First-principles data

cadmium fluoride (CdF₂) (P4₂/mnm, no. 136) was studied in DFT (r2SCAN), where its relative energy of the fluorite form equals -47 meV per atom.